Rb2B9C2N7 in Amm2, (100) surface, against: water by band alignment in G0W0 (on r²SCAN's bands) -> G₀W₀ band-edge margin for HER at pH 7 4.84 eV, G0W0 driving force for oxygen evolution at pH 7 -3.35 eV, minimum band-edge margin for straddling the water redox potentials at neutral pH at the G₀W₀ level -3.35 eV